Task: estimate the DFT (r2SCAN) result for TiWC in R3m.
Answer: lattice parameter a 3.009 Å, lattice constant c 14.48 Å, crystal density 10.69 g/cm³ and average nearest-neighbor distance 2.105 Å

Task: estimate the DFT (PBEsol) result for B2 RhAl in Pm-3m.
Answer: compression modulus 213 GPa

Task: estimate the PBEsol+SOC result for rock salt CdO.
Answer: N(E) within ~0.2 eV of E$_{F}$ 0.047 states/eV per atom

Q: What does GLLB-SC give for NaCl-type OSr (+2.25% biaxial strain in (001), no Poisson relaxation)?
A: The calculated band-gap energy is 6.9 eV.
In the lab, unstrained OSr (Fm-3m) shows a band gap of 5.8 eV.